First-principles data

| Formula | System | Method | Remark | Result |
|---|---|---|---|---|
| Ga dangling bond (backed by two As and one O) with added OH near the interface of Al2O3 on cation-terminated In0.5Ga0.5As(001) | depth 0.3 Å in In₀.₅Ga₀.₅As from interface 2, between its lower cation-terminated (001) face and Al₂O₃ | HSE06 | one site in one model; the site was built around H, so may be tight; a lower structure may be missing; the passivant also bonds to other atoms; not checked against measurements | E_pass with O₂ and H₂ molecules, E_F at midgap of In₀.₅Ga₀.₅As, negative means exothermic -3.02 eV; reaction energy for defect + H₂O → passivated defect + 1/2 H₂ (negative if exothermic), Fermi level at midgap of In₀.₅Ga₀.₅As -0.40 eV |
| Si dangling bond (backed by three C) with added OH near the interface of SiO2 on the polar faces of 4H-SiC (model 2) | 0.8 Å from the SiO₂/4H-SiC(0001) Si-face interface (interface 1), on the 4H-SiC side | HSE06 | one site in one model; the site was built around H, so may be tight; a lower structure may be missing; its depth differs with its charge; not checked against measurements | passivation reaction energy (negative if exothermic) exchanging atoms with O2 molecules and H2 molecules (Fermi level at mid-gap of 4H-SiC) -4.14 eV; energy of passivation by H₂O with release of 1/2 H₂ (exothermic if negative), Fermi level at mid-gap of 4H-SiC -1.53 eV |
| a Ga dangling bond (backed by three As) with added OH near the interface of HfO2 on GaAs(110) | 0.9 Å into the GaAs from interface 2, the lower (110) face of GaAs against HfO2 | r2SCAN | one site in one model; the site was built around H, so may be tight; a lower structure may be missing; the passivant also bonds to other atoms; not checked against measurements | E_pass with O₂ and H₂ molecules, E_F at midgap of GaAs, negative means exothermic -3.71 eV; reaction energy for defect + H₂O → passivated defect + 1/2 H₂ (negative if exothermic), Fermi level at midgap of GaAs -1.23 eV |